BaGa2Sb in P4mm by AM05 -> near-Fermi-level density of states (DOS, window half-width ≈ 0.2 eV) 0.343 states/eV per atom, average electron speed at the Fermi level 4.967 10⁵ m/s, ħω_p (directional average) 3.022 eV, ħω_p,ab 3.640 eV, intraband plasma energy for polarisation parallel to the c axis 0.942 eV, ⟨ρλ⟩ (orientational average) 33.21 10⁻¹⁶ Ω m²
PdSnZr in P63/mmc by MS1 -> near-Fermi-level density of states (DOS, window half-width ≈ 0.2 eV) 0.677 states/eV per atom, relative energy E_rel (reference: F-43m structure) 152.3 meV/atom
Al2Cu in C2/c by optB86b-vdW -> near-Fermi-level density of states (DOS, window half-width ≈ 0.2 eV) 0.334 states/eV per atom
Ga3Mg3PdPt2 in P-62m by AM05 (remark: doubtful) -> near-Fermi-level density of states (DOS, window half-width ≈ 0.2 eV) 0.297 states/eV per atom
Ta2W3CN4 in P3m1 by HSE06 hybrid DFT -> near-Fermi-level density of states (DOS, window half-width ≈ 0.2 eV) 0.299 states/eV per atom
HgW8 in I4/mmm, +2.4% axial strain in the [001] direction by HSE06 hybrid DFT -> near-Fermi-level density of states (DOS, window half-width ≈ 0.2 eV) 0.566 states/eV per atom, elastic strain energy 9.725 meV/atom, tension-positive uniaxial stress 8.021 GPa
Al4AsBSb4 in R3m by r2SCAN meta-GGA -> near-Fermi-level density of states (DOS, window half-width ≈ 0.2 eV) 0.057 states/eV per atom
CGeSi in P3m1, under 1.5 GPa by HSE06 hybrid DFT -> near-Fermi-level density of states (DOS, window half-width ≈ 0.2 eV) 0.152 states/eV per atom
BCd2 in P-3m1 by DFT-LDA -> near-Fermi-level density of states (DOS, window half-width ≈ 0.2 eV) 0.317 states/eV per atom
Pd2Si4TiV in P4/mmm by LDA (VWN) -> near-Fermi-level density of states (DOS, window half-width ≈ 0.2 eV) 0.633 states/eV per atom
ordered W0.5Mo0.5Ru3 in P-6m2 by GAM -> near-Fermi-level density of states (DOS, window half-width ≈ 0.2 eV) 1.109 states/eV per atom
SrZnSi in P63/mmc, on the lattice of BaZnSi by HSE06 hybrid DFT -> near-Fermi-level density of states (DOS, window half-width ≈ 0.2 eV) 0.177 states/eV per atom
CInNbTa in P-6m2 by HSE06 hybrid DFT -> near-Fermi-level density of states (DOS, window half-width ≈ 0.2 eV) 0.338 states/eV per atom, Voigt–Reuss–Hill shear modulus 117.9 GPa, VRH Young's modulus 291.8 GPa, second-order elastic constant C11 338.9 GPa, second-order elastic constant C12 84.92 GPa, second-order elastic constant C13 127.0 GPa
C2N3Nb2W3 in P3m1 by SOGGA11 -> near-Fermi-level density of states (DOS, window half-width ≈ 0.2 eV) 0.197 states/eV per atom
RuTi5 in Cmmm, +3% axial strain in the [100] direction by r2SCAN meta-GGA -> near-Fermi-level density of states (DOS, window half-width ≈ 0.2 eV) 1.148 states/eV per atom, elastic strain energy 8.182 meV/atom, tension-positive uniaxial stress 5.438 GPa
BaRuSb in P4/nmm by r2SCAN meta-GGA -> near-Fermi-level density of states (DOS, window half-width ≈ 0.2 eV) 0.739 states/eV per atom